| compound | space group | functional | result |
|---|---|---|---|
| rhombohedral Mg16IrAl12 | R3m | r²SCAN | closest Mg–Ir contact distance 2.57 Å; shortest Al–Al bond length 2.60 Å; closest Mg–Al contact distance 2.85 Å; shortest Mg–Mg bond length 2.92 Å |
| orthorhombic Sc3Fe2RhGe3 | Amm2 | r²SCAN | closest Fe–Ge contact distance 2.49 Å; closest Rh–Ge contact distance 2.53 Å; closest Sc–Ge contact distance 2.75 Å |
| orthorhombic Y3ZnC | Pnma | r²SCAN | closest Y–C contact distance 2.47 Å; closest Y–Zn contact distance 2.92 Å |
| orthorhombic Li2CaTa2O7 | Cmcm | r²SCAN | closest Ta–O contact distance 1.86 Å; closest Li–O contact distance 1.96 Å; closest Ca–O contact distance 2.31 Å |
| CsK2InCl4 | P2/m | r2SCAN+rVV10 | closest K–Cl contact distance 3.08 Å; closest In–Cl contact distance 3.25 Å; closest Cs–Cl contact distance 3.35 Å |
| monoclinic NiSeO2 | C2 | r2SCAN+U+rVV10 | closest Se–O contact distance 1.72 Å; closest Ni–O contact distance 1.92 Å |
| K2NaErBr6 | P21/c | r2SCAN+rVV10 | closest Er–Br contact distance 2.75 Å; closest Na–Br contact distance 2.88 Å; closest K–Br contact distance 3.25 Å |
| TaNiSi | Pnma | r²SCAN | closest Ni–Si contact distance 2.28 Å; closest Ta–Si contact distance 2.62 Å |